With HSE06 ΔSCF on r²SCAN+rVV10 geometries, we obtain for a surface O atom (bonded to Si, and to Mo of the adsorbate; 0.4 Å below the adsorbate-free surface's top heavy atom) beside the adsorbed product of the step O-H* + Mo(NtBu)2(NMe2)2 → O-Mo(NtBu)2(NMe2)* + HNMe2 on α-cristobalite SiO2(101) with 4.9 single silanols per nm² (coverage 0.61 per nm²) (remark: its lab check passed, but had no case like this; the product may have lower forms) a core-level O 1s binding energy (from the vacuum level of the adsorbate-free surface, calibrated to one measured line) of 536.60 eV and a core-level O 1s binding-energy shift (relative to the substrate's own line) of -1.35 eV.
With r²SCAN ΔSCF on r²SCAN+rVV10 geometries, we obtain for a surface O atom (bonded to 4 Hf; 2.0 Å below the surface's top heavy atom; one of 4 alike) of HfO2(001) (monoclinic, clean surface) (remark: its lab check passed, but had no case like this; the surface is metastable, as it has a lower form) a core-level O 1s binding energy (from the vacuum level, calibrated to one measured line) of 536.36 eV, a core-level O 1s binding-energy shift (relative to the substrate's own line) of 0.31 eV, an initial-state part of the O 1s shift (relative to the substrate's own line) of 0.24 eV and a final-state (screening) part of the O 1s shift (relative to the substrate's own line) of 0.07 eV.